Computed values

According to DFT (r2SCAN), InBeTlF4 (space group P2_1/m) has a ⟨q_Bader⟩(Tl) of 0.86 e, a ⟨q_Bader⟩(Be) of 1.78 e, a ⟨q_Bader⟩(In) of 0.89 e and a ⟨q_Bader⟩(F) of -0.88 e.

According to r²SCAN+U+rVV10, Mn3PdO8 (space group R-3m) has a ⟨q_Bader⟩(Mn) of 1.99 e, a ⟨q_Bader⟩(Pd) of 1.50 e and a ⟨q_Bader⟩(O) of -0.93 e.

According to r²SCAN+rVV10, Mo3CsSe3 (space group P6_3/m) has a ⟨q_Bader⟩(Cs) of 0.80 e, a ⟨q_Bader⟩(Mo) of 0.65 e and a ⟨q_Bader⟩(Se) of -0.91 e.

At the r²SCAN+rVV10 level, C4N4S4Cl2 (space group Pbca) shows a ⟨q_Bader⟩(C) of 0.72 e, a ⟨q_Bader⟩(N) of -1.06 e, a ⟨q_Bader⟩(S) of 0.43 e and a ⟨q_Bader⟩(Cl) of -0.17 e.

According to DFT (r2SCAN), CuPtPdSc (space group I-4m2) has a ⟨q_Bader⟩(Sc) of 1.67 e, a ⟨q_Bader⟩(Pd) of -0.58 e, a ⟨q_Bader⟩(Pt) of -1.12 e and a ⟨q_Bader⟩(Cu) of 0.03 e.

At the DFT (r2SCAN) level, Zn4KSbO7 (space group P6_3mc) shows a ⟨q_Bader⟩(K) of 0.86 e, a ⟨q_Bader⟩(Zn) of 1.30 e, a ⟨q_Bader⟩(Sb) of 3.06 e and a ⟨q_Bader⟩(O) of -1.30 e.

According to DFT (r2SCAN), CoGa2S4 (space group I-42m) has a ⟨q_Bader⟩(Co) of 0.94 e, a ⟨q_Bader⟩(Ga) of 1.31 e and a ⟨q_Bader⟩(S) of -0.89 e.

At the DFT (r2SCAN) level, AgRuY2 (space group P4/mmm) shows a ⟨q_Bader⟩(Y) of 1.54 e, a ⟨q_Bader⟩(Ru) of -1.88 e and a ⟨q_Bader⟩(Ag) of -1.19 e.